Computed values

With DD-r²SCAN, we obtain for a substitutional phosphorus impurity at the aluminum site (P<sub>Al</sub>) in 2H-aluminium nitride (net spin 1 μB at charge +1 and 0 μB at charge 0, in a metastable form at charge +1) (remark: one charge is never the lowest (negative U); such values missed their lab check) a vertical emission energy for radiative capture of an electron by the defect in charge state +1 of 1.07 eV, a Franck-Condon photoionization energy for electron release from charge 0 of 4.41 eV, an E<sub>em</sub> for hole capture at q = 0 (vertical, if radiative) of 2.24 eV and a vertical absorption energy for exciting a valence band electron to the defect at charge +1 of 5.58 eV.